Computed values

Crystal, System, Method, Remark, Mean energy of the majority-spin Ge p level in the conduction band (above the valence band edge) [eV], Bottom of the majority-spin Ge p level in the conduction band (above the valence band edge) [eV], Top of the majority-spin Ge p level in the conduction band (above the valence band edge) [eV], Filling of the majority-spin Ge p level in the conduction band [%], Share on Ge of the majority-spin Ge p level in the conduction band [%]
AlN (space group P63mc) with 1.39% Ge occupancy of the Al sites (6.7×10²⁰ Ge atoms per cm³), "neutral dopants arranged periodically, fixed undoped r2SCAN cell, without spin-orbit interaction", TASK on r2SCAN geometries, not checked against measurements, 6.38, 6.18, 6.46, 0.0, 33